Computed values

## TaAl (No. 123), with the lattice vectors of TaRu
DFT-LDA results
N(E) within ~0.2 eV of EF: 0.704 states/eV per atom
mean carrier speed at the Fermi energy: 5.106 10⁵ m/s

## W₃Co₂Al₃ (No. 189), biaxially strained by +1.2% in the (112̄0) plane
HSE06 hybrid DFT results
N(E) within ~0.2 eV of EF: 0.380 states/eV per atom
E_strained − E_unstrained: 4.188 meV/atom
mean in-plane stress σ∥ (positive = tensile): 3.956 GPa

## TiPd2 (I4/mmm), -3% uniaxial strain along [100]
r2SCAN meta-GGA results
N(E) within ~0.2 eV of EF: 0.535 states/eV per atom
mean carrier speed at the Fermi energy: 3.816 10⁵ m/s
E_strained − E_unstrained: -4.079 meV/atom
uniaxial stress σ (positive in tension): 1.131 GPa

## YRh₂P₂ (No. 129)
DFT-LDA results
N(E) within ~0.2 eV of EF: 0.505 states/eV per atom

## Co₄PtAl₅ (No. 123), biaxially strained by -1.6% in the (001) plane
DFT (PBEsol) results
N(E) within ~0.2 eV of EF: 0.310 states/eV per atom
E_strained − E_unstrained: 5.462 meV/atom
mean in-plane stress σ∥ (positive = tensile): -4.755 GPa

## MoFe₂B₄ (No. 71), biaxially strained by +2% in the (001) plane
DFT (PBEsol) results
N(E) within ~0.2 eV of EF: 0.543 states/eV per atom
spin polarisation in the vicinity of the Fermi level: -61.35 %
highest spin moment of any atom: 0.712 μ_B
E_strained − E_unstrained: 12.22 meV/atom
mean in-plane stress σ∥ (positive = tensile): 11.80 GPa

## As2Te3 (R-3c)
r2SCAN+rVV10 results
N(E) within ~0.2 eV of EF: 0.122 states/eV per atom

## Ir2Co2PdAl5 (C2/m)
r2SCAN meta-GGA results
N(E) within ~0.2 eV of EF: 0.239 states/eV per atom
spin polarisation in the vicinity of the Fermi level: 39.61 %
highest spin moment of any atom: 1.073 μ_B

## ZrV2C (Cmcm), +1.2% biaxial strain in the (010) plane
DFT (PBEsol) results
N(E) within ~0.2 eV of EF: 0.757 states/eV per atom
E_strained − E_unstrained: 4.576 meV/atom
mean in-plane stress σ∥ (positive = tensile): 4.905 GPa

## Hf₅Mn₄Cu (No. 123), [110] axis strained uniaxially by -2.4%
HSE06 hybrid DFT results
N(E) within ~0.2 eV of EF: 0.552 states/eV per atom
spin polarisation in the vicinity of the Fermi level: -37.84 %
highest spin moment of any atom: 3.334 μ_B

## Rh₃Co (No. 221), [110] axis strained uniaxially by +1.5%
r2SCAN meta-GGA results
N(E) within ~0.2 eV of EF: 1.034 states/eV per atom
mean carrier speed at the Fermi energy: 3.995 10⁵ m/s
spin polarisation in the vicinity of the Fermi level: -35.51 %
highest spin moment of any atom: 2.247 μ_B

## MnFe (No. 187), P6̄m2 configuration, 64% heteroatomic pairs
HISS results
N(E) within ~0.2 eV of EF: 0.353 states/eV per atom
spin polarisation in the vicinity of the Fermi level: -40.33 %
highest spin moment of any atom: 3.979 μ_B